According to r2SCAN+rVV10, HfI4 adsorbed on a full inhibitor layer of butanethiol (bound by BuSH → C4H9* + S* + ½ H2; 2.7 per nm²), less one molecule per cell, on clean W(110) surface (1.48 nm² of surface per supercell) (remark: not checked against measurements) has a molecular adsorption energy (negative if bound) of -3.57 eV.
According to RPBE//rev-vdW-DF2, the reaction Si3H8* → SiH3SiH2* + SiH3* on Si-terminated TiSi(210) (axes b < c < a) (remark: an adsorbate has partly split; it probably has a faster way to split) has an activation barrier from the adsorbed reactant of 0.33 eV.
According to BEEF-vdW on rescaled rev-vdW-DF2 geometries, P in place of one Cu atom 1.2 Å below the Cu(110) surface (P relaxes off the site) (remark: the same calculation in rev-vdW-DF2 missed its lab check on pure metals) has a substitution energy (P taken from gaseous PH3 minus 3/2 H2, Cu returned to solid Cu) of -0.29 eV and a segregation energy (from the like site 3.7 Å deep, negative if this site is favored) of -0.38 eV.
At the RPBE on rescaled r2SCAN geometries level, a free-standing 1.85 nm diameter [100] nanowire of IrAl (Pm-3m) (60 atoms per repeat, as Al30Ir30) (remark: not checked against measurements) shows an excess energy over the bulk crystal (0 K) of 0.381 eV/atom and an excess energy per nominal surface area (0 K) of 2.05 J/m².